DFT results

cyclo-C(CH2CH3)CH(O)CHCHCHCH adsorbed on Ru(10-11) was studied in rev-vdW-DF2, where its net Bader charge on the adsorbate equals -0.93 e, its work function change on adsorption (one adsorbate per 0.93 nm²) equals -1.07 eV and its highest harmonic wavenumber of the adsorbate equals 3066 cm-1. atomic Cl adsorbed on amorphous SiO2 with 4.1 Si-CH3 per nm² (surface coverage 0.69 /nm²) was studied in r2SCAN+rVV10 (remark: one small patch, and a learned potential made the glass; at best metastable, as a reacted form is lower in r2SCAN+rVV10), where its net Bader charge on the adsorbate equals -0.13 e, its vacuum level shift on adsorption equals 0.08 eV and its magnitude of the adsorbate's Hirshfeld spin moment equals 0.79 μB. incoming O atom adsorbed on Mo(110) with 10.7 CO per nm² already on the surface (A = 1.12 nm²) was studied in rev-vdW-DF2, where its net Bader charge on the adsorbate equals -1.02 e, its work function change on adsorption equals -0.01 eV and its highest harmonic wavenumber of the adsorbate equals 505 cm-1.